Relaxed structures from a DFT study of the recoil ejection of Al from the surface of initially bare Al(110), then modified (added Br: 6.7 per nm²)

They can include metastable forms, forms that only their symmetry keeps from distorting, and reference structures, such as a clean host or a free molecule. Many lattices were held, and may come from another functional. Learned potentials proposed many of the starting structures, and made any amorphous part.

A slab (64 Al and 6 Br atoms), relaxed in r2SCAN with the first 24 atoms held:
70
Lattice="11.281 0 0 0 7.9769 0 0 0 26.2" pbc="T T F"
Al 1.41 1.994 2
Al 4.23 1.994 2
Al 7.051 1.994 2
Al 9.871 1.994 2
Al 1.41 5.983 2
Al 4.23 5.983 2
Al 7.051 5.983 2
Al 9.871 5.983 2
Al 0 0 3.41
Al 2.82 0 3.41
Al 5.641 0 3.41
Al 8.461 0 3.41
Al 0 3.988 3.41
Al 2.82 3.988 3.41
Al 5.641 3.988 3.41
Al 8.461 3.988 3.41
Al 1.41 1.994 4.82
Al 4.23 1.994 4.82
Al 7.051 1.994 4.82
Al 9.871 1.994 4.82
Al 1.41 5.983 4.82
Al 4.23 5.983 4.82
Al 7.051 5.983 4.82
Al 9.871 5.983 4.82
Al 0 0 6.234
Al 2.808 0 6.233
Al 5.641 0 6.237
Al 8.473 0 6.233
Al 0 3.988 6.237
Al 2.833 3.988 6.233
Al 5.641 3.988 6.234
Al 8.448 3.988 6.233
Al 1.408 1.986 7.701
Al 4.233 2.002 7.701
Al 7.049 2.002 7.701
Al 9.873 1.986 7.701
Al 1.408 5.99 7.701
Al 4.233 5.974 7.701
Al 7.049 5.974 7.701
Al 9.873 5.99 7.701
Al 0 0 9.131
Al 2.838 0 9.088
Al 5.641 0 9.101
Al 8.444 0 9.088
Al 0 3.988 9.101
Al 2.803 3.988 9.088
Al 5.641 3.988 9.13
Al 8.479 3.988 9.088
Al 1.394 2.006 10.604
Al 4.248 1.983 10.604
Al 7.034 1.983 10.604
Al 9.888 2.006 10.604
Al 1.394 5.972 10.602
Al 4.248 5.995 10.602
Al 7.034 5.994 10.602
Al 9.889 5.972 10.603
Al 2.78 0 11.842
Al 8.502 0 11.842
Al 2.861 3.989 11.841
Al 8.421 3.989 11.842
Al 0 0 11.963
Al 0.001 3.99 12.043
Al 5.641 3.99 11.962
Al 5.641 7.976 12.043
Br 3.855 0 13.999
Br 1.789 3.996 14
Br 9.496 3.995 14
Br 7.429 7.975 13.999
Br 0.004 0.005 14.279
Br 5.638 3.999 14.278
